r2SCAN+rVV10 gives a random alloy of Bi1.25Ru0.75Te3 [R-3m] a mean nearest neighbour distances (Bi–Te) of 3.14 Å and a mean nearest neighbour distances (Ru–Te) of 2.72 Å. HSE06 gives a N substitutional on S (N$_{\mathrm{S}}$) in cadmium beryllium sulfide (Cd$_{3}$BeS$_{4}$) [P$\bar{4}$3m] a transition level above valence band (+3/+2) of 0.42 eV, a transition level below conduction band (+3/+2) of 2.33 eV, a transition level above valence band (+2/+1) of 0.63 eV, a transition level below conduction band (+2/+1) of 2.13 eV, a transition level above valence band (+1/-1) of 0.79 eV and a transition level below conduction band (+1/-1) of 1.97 eV. HSE06 gives the F interstitial adjacent to a N substitutional on O (F$_{\mathrm{i}}$–N$_{\mathrm{O}}$) in IGZO [P2/m] (ordered alloy phase) (remark: N_O–F_i(0) can rearrange into a lower defect; the host may rearrange around N_O–F_i(0); N_O–F_i can rearrange into a lower defect) a transition level above valence band (0/-1) of 2.27 eV and a transition level below conduction band (0/-1) of 0.71 eV. HSE06 predicts that an O substitutional on Sb (O$_{\mathrm{Sb}}$) in calcium zinc antimonide (CaZn$_{2}$Sb$_{2}$) [P$\bar{3}$m1] (remark: further charges may be stable) has a transition level above valence band (0/-1) of 0.00 eV and a transition level below conduction band (0/-1) of 0.50 eV.